Formula	Symmetry	System	Method	Remark	Result
NaGaSe2	I4/mcm	-	PBEsol	-	m_e* 0.32 m₀
CsBC	P-6m2	-	r2SCAN	-	ΔH_f 0.7 eV atom⁻¹
In4O4I3Br	Cm	-	rVV10	-	harmonic mean of the directional hole effective masses 0.668 m₀
Co8Sn	I4/mmm	-	AM05	-	N(E) within ~0.2 eV of E_F 1.072 states/eV per atom; spin polarization near E_F -59.06 %; max. atomic spin moment m_s 1.491 μB
MgZn4O5	I-4	-	LDA	without LO-TO splitting	highest phonon wavenumber at q = 0 (without LO–TO splitting) 574 cm-1
CsScSTe	R3m	-	rSCAN	doubtful: it includes the strain energy of another functional's geometry	ΔH_f -1.7 eV atom⁻¹
Hf3C2	P-3m1	-	TM	-	ΔH_f -0.9 eV atom⁻¹
GaTaO4	Cmmm	+3% uniaxial strain along [010]	HSE06	-	lattice parameter a 6.472 Å; length of lattice vector b 6.895 Å; unit-cell parameter c 3.000 Å; D_calc 7.808 g/cm³; average nearest-neighbor distance ⟨d_NN⟩ 1.970 Å; d_min(O–first shell) 1.957 Å
TaTiMo2	Cmmm	in the TaWMo2 lattice	HSE06	-	N(E) within ~0.2 eV of E_F 0.899 states/eV per atom; Fermi-surface average of v_F 4.129 10⁵ m/s
NiAs2	Pnnm	on the lattice of NiP2	PBEsol	doubtful: two programs disagree under PBEsol	product of resistivity and electron mean free path, averaged over directions 15.30 10⁻¹⁶ Ω m²
SrCuAg	P-6m2	-	HSE06	-	N(E) within ~0.2 eV of E_F 0.317 states/eV per atom
Sc2In2S	R-3m	uniaxially strained by -1.5% along [11-20]	PBEsol	-	N(E) within ~0.2 eV of E_F 0.641 states/eV per atom; energy difference ΔE with respect to the unstrained lattice 1.304 meV/atom; longitudinal stress in uniaxial tension (+) or compression (−) -1.208 GPa
BiSbTe3	P2_1/m	-	optB86b-vdW	doubtful: it includes the strain energy of another functional's geometry	ΔH_f -0.1 eV atom⁻¹
In2SnPb	I-4m2	uniaxially strained by +2% along [010]	HSE06	-	calculated bandgap energy 0.0 eV
MgCdCuInSe4	Cm	-	HSE06	-	mean atomic volume 26 Å³ per atom
Ca4AsSe2Cl	I4/mmm	-	HSE06	-	calculated bandgap energy 2.3 eV
Hf2Zr2O	P-3m1	-	PBEsol	-	mean atomic volume 18 Å³ per atom
CsLiTe	P4/nmm	-	HSE06	-	calculated smallest direct gap 3.142 eV
NaRbTa2S4	P-3m1	-	TPSS	-	harmonic mean of the directional hole effective masses 0.497 m₀
K2GaH5	P4/mmm	-	r2SCAN	-	mean atomic volume 15 Å³ per atom
CdGaAsS	R3m	-	LDA	-	C13 44.50 GPa; C33 136.2 GPa; C44 26.25 GPa; ν_VRH 0.311; longitudinal sound velocity v_l (polycrystalline) 4.665 km/s; aggregate shear-wave velocity V_S 2.441 km/s
La2MnCoSi6	Amm2	(001) in-plane biaxial strain of -2.25%, no out-of-plane cell relaxation	PBEsol	-	calculated bandgap energy 0.0 eV
Mn2Rh2BiSb	P-4m2	-	r2SCAN+rVV10	-	N(E) within ~0.4 eV of E_F 0.610 states/eV per atom; spin polarization near E_F 1.83 %; max. atomic spin moment m_s 4.128 μB; formation energy referenced to the F-43m phases of MnRhSb and MnRhBi 1.032 meV/atom
MgPd5	Cmmm	-	TASK	-	N(E) within ~0.2 eV of E_F 0.923 states/eV per atom
CoCu7	Fmmm	-	HSE12s	-	mean atomic volume 12 Å³ per atom
PbHgSnS3	P3m1	-	HSE06	doubtful: it includes the strain energy of another functional's geometry	ΔH_f -0.3 eV atom⁻¹
SrGeN2	I-42d	-	mBEEF	-	m_e* 0.32 m₀
Fe5Rh	C2/m	-	mBEEF	doubtful: it includes the strain energy of another functional's geometry	ΔH_f -0.1 eV atom⁻¹
ZrV5C6	P4/mmm	-	PBEsol	-	lowest optical phonon frequency at Γ (imaginary shown as negative) 123.0 cm-1
Ta3VCo2	Fmm2	-	r2SCAN-L	-	mean atomic volume 15 Å³ per atom
Sn2PtSe6	P-31m	(0001) in-plane biaxial strain of +1.5%, no out-of-plane cell relaxation	r2SCAN+rVV10	-	lowest optical phonon frequency at Γ (imaginary shown as negative) 57.71 cm-1
Au2Cu3In	P-62m	-	rSCAN	-	N(E) within ~0.2 eV of E_F 0.323 states/eV per atom